First-principles data

* Li2Al2SSe3 (C2, no. 5): DFT-PBEsol atomic volume 22.0 Å^3/atom